{"formula": "a-HfO2 slab with 6.7 surface OH per nm²", "case": "reaction Hf(NEtMe)4 → HfC12H32N4(H)* (in which the surface's O-H bond parts, with what it took from the surface in brackets; Hf(NEtMe)4 = tetrakis(ethylmethylamido)hafnium) at a full inhibitor layer of (dimethylamino)trimethylsilane (bound by SiMe3(NMe2) + H* → SiC3H9* + C2H7N; 2.5 per nm²), surface cell area 1.19 nm²", "xc": "rev-vdW-DF2//r²SCAN+rVV10", "remark": "not checked against measurements; an unconfirmed saddle; one patch of a glass that a learned potential made", "ETS relative to the separated reactants [eV]": -0.08, "reaction barrier from the adsorbed state [eV]": 0.73, "ΔE‡ shift of the TS level by the inhibitor (inhibited − uninhibited, best site on each) [eV]": 1.15}
{"formula": "InGaZnO4 in the amorphous state", "case": "O atom (bonded to 1 In and 2 Ga; 3.65 Å from the defect) at an O vacancy holding one H (charge +1; as H on metal; the missing O was bonded to 1 In, 2 Ga and 1 Zn; nearest metals Ga at 1.9 Å, Zn at 2.1 Å, In at 2.3 Å, Ga at 2.5 Å and Ga at 2.9 Å)", "xc": "LAK on r²SCAN geometries", "remark": "such values missed their lab check; a learned potential made the glass", "¹⁷O quadrupole coupling constant (C_Q) [MHz]": 4.65}
{"formula": "gaseous ClF3", "case": "name: chlorine trifluoride", "xc": "ωB97M-V without VV10//ωB97X-D3(BJ)", "permanent electric dipole moment [D]": 0.64}
{"formula": "gas-phase reaction Ru(chd)(CO)2 + SiF(OH)(OSiH3)2 → RuH(OSiF(OSiH3)2)(chd)(CO)2", "case": "second reactant: a molecular model of a silanol beside a fluoride; surface modeled: silica; chd: 1,3-cyclohexadiene", "xc": "ωB97X-D3(BJ)", "remark": "the path may end in a higher isomer of the product", "S(products) − S(reactants) at 298 K and 1 bar [J/(mol K)]": -222.6, "ΔZPVE from reactants to products [kJ/mol]": 1.8}
{"formula": "RuSi", "sg": "Pm-3m", "case": "(110) surface", "xc": "RPBE//rev-vdW-DF2", "remark": "not checked against measurements", "E_vac − EF [eV]": 4.80}
{"formula": "cubic niobium monocarbide", "sg": "Fm-3m, cubic", "case": "coherent (111) twin boundary with anions at the boundary plane", "xc": "PBEsol on r²SCAN geometries", "remark": "not checked against measurements", "planar fault energy [mJ/m²]": 710}
{"formula": "the gas-phase ion-pair formation e⁻ + RhF2(NH2) → RhF2⁻ + NH2⁺ + e⁻", "xc": "B2GP-PLYP-D3(BJ)//ωB97X-D3(BJ)", "remark": "not checked against measurements; a ground state's spin is unsure", "thermochemical threshold at 0 K [eV]": 10.29}
{"formula": "reaction Ru(PhEt)* + O* → Ru(cyclo[C(CH2CH2)CHCHCHCHCH])* + OH* on Ru(10-15)", "case": "PhEt: ethylbenzene", "xc": "harmonic transition-state theory on rev-vdW-DF2", "remark": "this method missed its lab check on barriers", "log10 of the forward rate constant in s⁻¹ at 200 °C, per site at unit coverages": -5.8, "log10 of the forward rate constant in s⁻¹ at 300 °C, per site at unit coverages": -2.6, "log10 of the forward rate constant in s⁻¹ at 400 °C, per site at unit coverages": -0.4, "log10(k_rev/s⁻¹) at 300 °C, per site at unit coverages": -2.1}
{"formula": "low-cristobalite SiO2(101) (single-silanol coverage: 4.9 nm⁻²)", "case": "band of the O-H stretch of weakly hydrogen-bonded OH bonded to Si (one mode per cell) at the reacting site before the step O-H* + GaMe3 → O-GaMe2* + CH4, 1.6 nm² surface cell", "xc": "PBEsol", "remark": "such values missed their lab check in r2SCAN+rVV10", "harmonic frequency [1/cm]": 3493}
{"formula": "NH2/H-terminated Si(100)-(2×1) (one of each per dimer, all NH2 on the same side of the dimer row)", "case": "Cl atom (bonded to Hf; one of 4 alike) of intact adsorbed HfCl4, adsorbate coverage of 0.85 per nm²", "xc": "HSE06 ΔSCF on r²SCAN+rVV10 geometries", "remark": "its lab check passed, but had no case like this", "Cl 2p3/2 binding energy (referenced to the vacuum level of the adsorbate-free surface, calibrated to one measured line) [eV]": 202.71}
{"formula": "polar orthorhombic (Pca21) HfO2 with La on 6.25% of the cation sites and Ta on 6.25% of the cation sites", "case": "stress-free, single Hf28La2Ta2O64 special quasirandom structure, collective polarization reversal through the Pbcm intermediate with oxygen crossing the cation planes", "xc": "PBEsol", "remark": "the same calculation in r2SCAN+rVV10 missed its lab check; real films switch at far lower fields", "ideal coercive field from the steepest point of the switching energy profile, forward [MV/cm]": 18.3, "Ec (intrinsic, max. path slope, backward) [MV/cm]": 17.5}
{"formula": "the reaction (Cp)* → cyclo[CCHCHCHCH]* + H* on Ni-terminated δ-Ni2Si(100) (axes b < a < c)", "xc": "RPBE//rev-vdW-DF2", "ETS − EIS, with the adsorbed reactant as initial state [eV]": 1.07}